Simulation summary

Q: What does PET-OMat-S (machine-learned potential) give for Sr4Pd2LiCuAs4 (Imm2)?
A: The E$_f$ is -0.93 eV per atom.

Task: estimate the DFT-HSE06 result for the (10$\bar{1}$0) MnPdS$_2$ surface (R$\bar{3}$m) (3.6 Å thick layer) (remark: doubtful: it includes the strain energy of another functional's geometry).
Answer: surface energy per unit area 0.68 J/m2

Task: estimate the WC result for the (101) Ga$_8$Sn surface (I4/mmm) (8.0 Å thick layer) (remark: doubtful: it includes the strain energy of another functional's geometry).
Answer: surface energy per unit area 0.52 J/m2

Q: What does DFT-r2SCAN give for the (101) lanthanum tantalate surface (I4$_1$/a) (14.6 Å thick layer)?
A: The computed min. direct gap is 4.721 eV.